Simulation summary

Formula, System, Method, Remark, Result
Ga vacancy with added 2 H near the interface of SiO2 on the polar faces of GaN, "at a depth of 3.3 Å in GaN, measured from interface 1 between its Ga face (0001) and SiO2", HSE, one site in one model; this method missed its lab check, 0/-1 CTL relative to the GaN VBM 0.89 eV
oxygen vacancy near the Al2SiO5/GaN(0001) interface, "z = 0.8 Å into the a-Al2SiO5 from interface 1, GaN Ga face (0001) against amorphous Al2SiO5, coordinated by 2 Al and 1 Ga", TASK, one site in one model; the same calculation in HSE06 missed its lab check, +1/0 CTL relative to the GaN VBM 2.22 eV
F on N's site with added H near the interface of Si3N4 on the polar faces of GaN, "at a depth of 1.2 Å in GaN, measured from interface 1 between its Ga face (0001) and Si3N4", HISS, one site in one model; its depth differs with its charge; the same calculation in HSE06 missed its lab check, +3/+1 CTL relative to the GaN VBM 2.49 eV
C-on-N substitution close to the Al2O3/GaN(0001) heterointerface, "at a depth of 4.1 Å in GaN, measured from interface 1 between its Ga face (0001) and Al2O3", HISS, one site in one model; the same calculation in HSE06 missed its lab check, +1/0 CTL relative to the GaN VBM 0.34 eV; 0/-1 CTL relative to the GaN VBM 1.08 eV
H interstitial near the interface of pseudomorphic Al0.5Ga0.5N with GaN(0001), "2.7 Å inside GaN from interface 1, where its (0001) Ga face meets Al0.5Ga0.5N, bonds to 1 N in charge state +1 and to 3 Ga in charge state -1", HISS, one site in one model; one charge is only metastable; its depth differs with its charge; the same calculation in HSE06 missed its lab check, +1/0 CTL relative to the GaN VBM 4.34 eV
C_N point defect near the interface of a coherent Al0.25Ga0.75N epilayer on GaN(0001), "3.6 Å into the Al0.25Ga0.75N from interface 1, the Ga face, (0001), of GaN against Al0.25Ga0.75N", HSE, one site in one model; this method missed its lab check, +1/0 CTL relative to the GaN VBM 0.18 eV; 0/-1 CTL relative to the GaN VBM 0.88 eV
nitrogen vacancy near the HfO2/GaN(0001) interface, "GaN side of interface 1, the Ga-face (0001) of GaN facing HfO2, 1.5 Å in, 4 Ga neighbours", r²SCAN, one site in one model; one charge is only metastable; the defect moves or rebonds away from this site; includes a wider rearrangement of the stack; the same calculation in HSE06 missed its lab check, +1/0 CTL relative to the GaN VBM 4.08 eV; +1/-1 CTL relative to the GaN VBM 3.07 eV